{"formula": "gas-phase reaction B(OEt)3 + HF → BF(OEt)2 + EtOH", "xc": "transition-state theory on CCSD(T)//PBE0-D3(BJ)", "remark": "not checked against measurements; the barrier from the reactants' complex may be much higher", "decadic logarithm of the rate per molecule (s⁻¹) at T = 200 °C with 100 Pa of the co-reactant": -5.7, "decadic logarithm of the rate per molecule (s⁻¹) at T = 300 °C with 100 Pa of the co-reactant": -4.3, "decadic logarithm of the rate per molecule (s⁻¹) at T = 400 °C with 100 Pa of the co-reactant": -3.2}
{"formula": "GaN(0001), with H on three in four of the top Ga atoms", "case": "surface N atom (bonded to 4 Ga; 0.8 Å below the surface's top heavy atom; N-Ga 1.88 to 1.99 Å; one of 9 alike)", "xc": "PBEsol ΔSCF on r2SCAN+rVV10 geometries", "remark": "its lab check passed, but had no case like this; the slab has an unscreened polarization field; the slab's own field lowers the top's lines by roughly 0.2 eV against the substrate's", "N 1s BE shift from the substrate signal [eV]": -0.02}
{"formula": "a-InGaZnO4 (cooling rate 270 K/ps)", "case": "O atom (bonded to 1 Ga and 3 Zn at 1.97 to 2.03 Å), quenched, defect-free, sample ID 3", "xc": "HSE06 on r2SCAN geometries", "remark": "such values missed their lab check; a learned potential made the glass", "oxygen-17 quadrupolar coupling C_Q [MHz]": -3.08}
{"formula": "Mo3B2", "sg": "P4/mbm", "xc": "rev-vdW-DF2", "remark": "not checked against measurements", "temperature-dependent free energy of formation evaluated at 200 °C in the harmonic approximation [eV atom⁻¹]": -0.404, "temperature-dependent free energy of formation evaluated at 300 °C in the harmonic approximation [eV atom⁻¹]": -0.406, "temperature-dependent free energy of formation evaluated at 400 °C in the harmonic approximation [eV atom⁻¹]": -0.408}